With r2SCAN on HSE06 geometries, we obtain for Ti on Si's site next to a vacancy of Si in 4H-SiC in P63mc (4H polytype, charge -2, spin 1, on the hexagonal site of Si and the quasi-cubic site of Si, about Cs symmetry, nucleus: Si with 4 C at 1.83 to 1.91 Å, 1.83 Å from the atom with the most spin, mean of 2 alike, the 2nd highest in isotropic coupling's size of 3 such) (remark: the isotropic part lacks core polarization) a ²⁹Si isotropic hf coupling (A_xx + A_yy + A_zz)/3 of 12.4 MHz and an A_dip(²⁹Si) (A∥ = A_iso + 2A_dip) of -0.40 MHz.
With PBEsol on HSE06 geometries, we obtain for S on Si's site in diamond cubic Si in Fd-3m (charge +1, spin 1/2, about C3v symmetry, nucleus: Si with 4 Si at 2.36 to 2.37 Å, 8.06 Å from the atom with the most spin, mean of 3 alike) (remark: the isotropic part lacks core polarization) a ²⁹Si isotropic hf coupling (A_xx + A_yy + A_zz)/3 of -12.7 MHz and an A_dip(²⁹Si) (A∥ = A_iso + 2A_dip) of -0.33 MHz.
With r2SCAN on HSE06 geometries, we obtain for interstitial Ta in β-Si3N4 in P63/m (charge 0, spin 1/2, about S6 symmetry, nucleus: Si with 4 N at 1.74 to 1.76 Å, 2.76 Å from the atom with the most spin, mean of 6 alike) (remark: the isotropic part lacks core polarization) a ²⁹Si isotropic hf coupling (A_xx + A_yy + A_zz)/3 of 3.25 MHz and an A_dip(²⁹Si) (A∥ = A_iso + 2A_dip) of 0.49 MHz.
With PBEsol on HSE06 geometries, we obtain for the B_Si-Ga_Si complex in quartz (silica) in P3_221, #154 (charge -1, spin 1/2, about C1 symmetry, nucleus: Si with 4 O at 1.59 to 1.63 Å, 3.77 Å from the atom with the most spin) (remark: the isotropic part lacks core polarization) a ²⁹Si isotropic hf coupling (A_xx + A_yy + A_zz)/3 of 0.66 MHz and an A_dip(²⁹Si) (A∥ = A_iso + 2A_dip) of -0.27 MHz.